First-principles data

According to r2SCAN+rVV10, a Cl atom (in AlCl2; bonded to Al; accepting an H bond from O) of the adsorbed product of the step O-H* + AlCl3 → O-AlCl2* + HCl on bixbyite (Ia-3) In2O3 with a hydroxylated (111) face carrying bridging OH at an areal density of 3.4 nm⁻² (coverage 0.56 per nm²) (remark: the product may have lower forms) has a bond length Cl-Al of 2.16 Å, a hydrogen-bond length from H to its acceptor (accepted from O) of 2.34 Å and a height above the adsorbate-free surface's top heavy atom of 2.4 Å.
According to r2SCAN+rVV10, a surface Cl atom (bonded to Al, and to Zr of the adsorbate; 0.1 Å below the adsorbate-free surface's top heavy atom) beside the adsorbed product of the step O-H* + Zr(NMe2)4 → O-Zr(NMe2)3* + HNMe2 on chlorinated (0001) surface of α-Al2O3 carrying 5.1 terminal (singly bonded) Cl and 5.1 bridging OH per nm² (coverage 0.73 per nm²) (remark: the product may have lower forms) has a bond length Cl-Al of 2.23 Å and a bond length Cl-Zr (to the adsorbate) of 2.61 Å.